DFT results

## F interstitial in a TiN(001)/monoclinic ZrO2(010)/TiN(001) stack containing 5.5 additional O per nm², in the electrode, 2.4 Å from interface 1, 9.2×10¹³ cm⁻²
hybrid DFT (HSE06) results
remark: one site in one model; the defect moves or rebonds away from this site; not checked against measurements
formation energy with the electron reservoir at the electrode Fermi level and F2 molecules as the atomic reservoir: -0.47 eV

## Y on the Al site of an amorphous Al2O3 film stacked between Ru(0001) electrodes, distance to the outermost electrode plane 2.4 Å, interface 1, neighbours: 3 O, 2 Ru, sheet density 10.5×10¹³ cm⁻²
hybrid DFT (HSE06) results
remark: one site in one model; run without spin; a hybrid's energy for a metal is a doubtful reference; not checked against measurements
formation energy at the electrode's Fermi level (against hcp Y and fcc Al): -0.37 eV

## Si on Hf's site in a stack of monoclinic HfO2(001) between TiN(111) electrodes, 2.4 Å from the electrode's outer plane at interface 1, at a site bonded to 6 O, 6.3×10¹³ per cm²
LAK results
remark: one site in one model; the defect moves or rebonds away from this site; not checked against measurements
E^f (electrode Fermi level, μ_Si from Si, μ_Hf from hcp Hf): 3.24 eV

## interstitial O in a stack of amorphous Al2O3 between TiN(001) electrodes, 2.1 Å inside the electrode from interface 1, 8.6×10¹³ per cm²
DFT-PBEsol results
remark: one site in one model; the defect moves or rebonds away from this site; includes a wider rearrangement of the stack; not checked against measurements
formation energy with the electron reservoir at the electrode Fermi level and O2 molecules as the atomic reservoir: -0.29 eV